First-principles data

Formula, System, Method, Remark, Activation barrier from the adsorbed state [eV], Relative energy of the transition state (zero = separated reactants) [eV], Activation energy of the reverse reaction starting from the adsorbed products [eV], "Overall reaction barrier, maximum energy rise from any state to a subsequent state, including product desorption [eV]"
α-cristobalite SiO₂(101) with single silanols (one OH per surface Si) at 4.9 per nm², "reaction O-WCl4* + BEt3 → O-WEtCl3* + BEt2Cl (ligand swap with a co-reactant; following O-H* + WCl5 → O-WCl4* + HCl; the grafted W is bonded to one O and one OH of the surface), 1.63 nm² cell", r2SCAN+rVV10, not checked against measurements; the reference surface relaxed to a lower form, 1.02, 0.41, 0.59, 1.02